{"formula": "Sc6Co2Ru3", "sg": "Immm", "xc": "DFT-r2SCAN", "compression modulus [GPa]": 120}
{"formula": "AuAg4", "sg": "I4/mmm", "xc": "DFT-PBEsol", "compression modulus [GPa]": 130}